Computed values

Task: estimate the DFT (PBEsol) result for RbCl (rubidium chloride) (space group Pm-3m) ((110) biaxial strain, ε = -0.5%).
Answer: mass density 3.439 g/cm³, average nearest-neighbor distance 3.350 Å, shortest Rb–X distance (X in the first shell) 3.350 Å, longest Rb–neighbour distance in the first coordination sphere 3.370 Å and ε⊥ (normal to the (110) plane) 0.372 %
In experiments on unstrained RbCl (cubic, Fm-3m), the density is 2.797 g/cm³ (single crystal, 300 K).